Calculated properties

| Crystal | Theory | Hole barrier from the film into the substrate [eV] | Electron barrier from the substrate into the film [eV] |
|---|---|---|---|
| trigonal SrSb₂O₆(10-12)/tetragonal Ca₂ZnN₂(001) heterojunction | r2SCAN+rVV10 with HSE06 band edges | -4.00 | -0.75 |
| tetragonal HgCdTe₂(100) [zincblende (110)]/tetragonal PtS(110) heterojunction | r2SCAN+rVV10 with HSE06 band edges | 0.36 | -0.77 |